compound  symmetry  system  theory  remark  surface formation energy [J/m^2]
Ga3AlAs3Sb  R3m  (11-20) surface, 8.2 Å film  SevenNet-0 (machine-learned potential)  -  0.47
Al4Ge2RhY2(001) surface  I4/mmm, tetragonal  9.8 Å thick  LDA  doubtful: it includes the strain energy of another functional's geometry  1.11
MgCd2Se3  Imm2  (010) surface, 19.2 Å film  N12  doubtful: it includes the strain energy of another functional's geometry  0.25
NiSiTa(100) surface  Pnma, orthorhombic  6.2 Å thick  PBEsol  -  3.23
strontium zinc oxide (SrZnO2)  Pnma, orthorhombic  (100) facet, 11.6 Å thick  HSE06  doubtful: the cells may differ in a second way, such as a distortion that only some of them made, so their differences needn't come from the stated change  1.14
Ba2Rh  P-3m1  (11-20) surface, 6.6 Å film  PET-MAD-S 1.6 (machine-learned potential)  -  0.43
AlGeO3(10-10) surface  P-31m, trigonal  8.4 Å thick  HSE06  -  1.35
NbTi8(001) surface  I4/mmm, tetragonal  8.0 Å thick  PET-MAD-S 1.6 (machine-learned potential)  -  1.76
TiHfCN  P4/mmm  (110) surface, 8.8 Å film  r2SCAN+rVV10  doubtful: it includes the strain energy of another functional's geometry  1.90
lanthanum vanadate (LaVO4)  I4_1/a, tetragonal  (001) facet, 8.9 Å thick  r2SCAN+D3(BJ)-ATM  -  0.86
BaPdAs  P-6m2  (11-20) surface, 6.5 Å film  TM  doubtful: it includes the strain energy of another functional's geometry  0.97
Pt4V(110) surface  I4/m, tetragonal  13.0 Å thick  HSE06  doubtful: it includes the strain energy of another functional's geometry  2.32